InP (P63mc), wurtzite structure, in shear on (0001) along [2-1-10], other stresses relaxed by r2SCAN meta-GGA → d_min(In–P) at peak stress (neighbor pairs of the unstrained lattice) 2.53 angstrom, maximum In–P bond length at peak stress (bonds as defined in the unstrained crystal) 2.64 angstrom